Formula, System, Method, Remark, Result
surface reaction cyclo[C(CH2CH3)(SiH)CHCHCHCH](ads) → EtCp(ads) + SiH(ads) on NiSi(111) with mixed Ni/Si termination, -, RPBE//rev-vdW-DF2, the surface itself rearranges, transition-state energy relative to the adsorbed reactant 0.60 eV
elementary step SiH3N(CH3)2* + * → SiH2N(CH3)2* + H* on tetragonal WSi2(112) with Si termination, -, RPBE//rev-vdW-DF2, the saddle has no imaginary mode on a rigid slab, transition-state energy relative to the adsorbed reactant 0.39 eV; transition-state energy relative to the gas-phase reactant 0.15 eV
the reaction Al(acac)(CH3)* → Al(CH3)* + acac* on Ni(111), acac: acetylacetonate, rev-vdW-DF2, this method missed its lab check, transition-state energy relative to the adsorbed reactant 1.08 eV
reaction HMe-amd* → Me-amd* + H* on Co/Si-terminated CoSi(100), "HMe-amd: N,N'-dimethylacetamidine, Me-amd: N,N'-dimethylacetamidinate", rev-vdW-DF2, this method missed its lab check, transition-state energy relative to the adsorbed reactant 0.63 eV; transition-state energy relative to the gas-phase reactant -1.28 eV
reaction Al(iPr-amd)(CH3)* → Al(iPr-amd)* + CH3* on Al-terminated θ-CuAl2(001), "iPr-amd: N,N'-diisopropylacetamidinate", optB88-vdW//rev-vdW-DF2, the same calculation in rev-vdW-DF2 missed its lab check, transition-state energy relative to the adsorbed reactant 0.71 eV
surface reaction BHF2_ads → BF2_ads + H_ads on single-crystal Ru(0001), -, RPBE//rev-vdW-DF2, -, transition-state energy relative to the adsorbed reactant 0.01 eV; transition-state energy relative to the gas-phase reactant -0.37 eV
cyclo[C(CH2CH3)CH2CH2CH2CH]* + * → cyclo[C(CH2CH3)CH2CH2CHCH]* + H* over Rh(211), -, rev-vdW-DF2, this method missed its lab check, transition-state energy relative to the adsorbed reactant 0.31 eV; transition-state energy relative to the gas-phase reactant -1.72 eV
dissociation of adsorbed CHNH2 into adsorbed CHNH and an adsorbed H atom on Al-terminated γ-TiAl(110), -, rev-vdW-DF2, this method missed its lab check, transition-state energy relative to the adsorbed reactant 0.89 eV